First-principles data

Rh2Lu Laves phase / r²SCAN / cohesive energy 5.83 eV per atom